ZnGaInO4 [No. 10], V_O-V_O complex, Ga and Zn ordered in rows, charge +1, spin 1/2, on the O site with 3 In and 1 Zn at a mean 2.12 Å and the O site with 3 In and 1 Zn at a mean 2.12 Å, about C2h symmetry, nucleus: Ga with 5 O at 1.88 to 2.15 Å, 3.62 Å from the atom with the most spin, mean of 4 alike | r2SCAN on HSE06 geometries (remark: this charge is never the stable one) | CQ(⁶⁹Ga): 7.94 MHz | ∫(ρ↑ − ρ↓) dV over the atom's Voronoi cell: 0.002 electrons
monoclinic Ga2O3, F_O-Ti_Ga complex, charge +1, spin 1/2, on the O site with 3 Ga at a mean 1.91 Å and the Ga site with 6 O at a mean 2.00 Å, about C1 symmetry, nucleus: Ga with 4 O at 1.83 to 1.88 Å, 3.45 Å from the atom with the most spin | DFT-HSE06 | CQ(⁶⁹Ga): 18.8 MHz | EFG asymmetry parameter η: 0.50 | ∫(ρ↑ − ρ↓) dV over the atom's Voronoi cell: 0.002 electrons | l = 0 projected spin population in the atom's PAW sphere: 0.001 electrons | atomic p spin population ρp (PAW sphere): 0.001 electrons
wurtzite GaN [No. 186], Al_Ga-Mn_Ga complex, charge 0, spin 2, about Cs symmetry, nucleus: Ga with 4 N at 1.94 to 1.98 Å, 3.16 Å from the atom with the most spin | PBEsol on HSE06 geometries | CQ(⁶⁹Ga): 7.71 MHz | ∫(ρ↑ − ρ↓) dV over the atom's Voronoi cell: 0.006 electrons
corundum (Al2O3), Ga_Al-Si_Al complex, charge 0, spin 1/2, about C3 symmetry, nucleus: Ga with 3 O at 1.96 Å, part of the defect and with the most spin | r2SCAN on HSE06 geometries (remark: this charge is never the stable one) | CQ(⁶⁹Ga): 34.4 MHz | ∫(ρ↑ − ρ↓) dV over the atom's Voronoi cell: 0.440 electrons
ordered Hf0.5Zr0.5O2 [No. 7], Ga_Hf-W_Hf complex, polar orthorhombic phase, Hf and Zr in alternate (001) planes, charge -2, spin 3/2, about C1 symmetry, nucleus: Ga with 6 O at 1.93 to 2.19 Å, part of the defect, 3.52 Å from the atom with the most spin | DD-PBE0 on HSE06 geometries (remark: the sign means little, as η is near 1) | CQ(⁶⁹Ga): 10.2 MHz
monoclinic ZrO2 [P21/c], Ga on Zr's site next to a vacancy of O, charge +2, spin 1/2, on the O site with 3 Zr at a mean 2.09 Å, about C1 symmetry, nucleus: Ga with 5 O at 1.92 to 2.03 Å, part of the defect, 1.97 Å from the atom with the most spin | PBEsol on HSE06 geometries (remark: the sign means little, as η is near 1) | CQ(⁶⁹Ga): -14.0 MHz
wurtzite AlN [No. 186], B_Al-Ga_Al complex, charge +1, spin 1/2, about C1 symmetry, nucleus: Ga with 4 N at 1.93 to 2.04 Å, part of the defect, 3.74 Å from the atom with the most spin | DFT-HSE06 | CQ(⁶⁹Ga): 16.4 MHz | EFG asymmetry parameter η: 0.50 | ∫(ρ↑ − ρ↓) dV over the atom's Voronoi cell: 0.000 electrons